Calculated properties

Task: estimate the r²SCAN result for Sc2MgZr3 [Cmcm].
Answer: μ_0M_s 0.12 T and Fermi-level spin polarization 22 %

Task: estimate the r²SCAN result for Ba5Mg4In4 [I4/m].
Answer: μ_0M_s 0.016 T and Fermi-level spin polarization -31 %

Q: What does r²SCAN+U give for K3Cu2FeCl9 [P-3m1]?
A: The μ_0M_s is 0.13 T and the Fermi-level spin polarization is 100 %.

Q: What does r²SCAN give for MoMnCo2 [Fm-3m]?
A: The μ_0M_s is 1.55 T and the Fermi-level spin polarization is 28 %.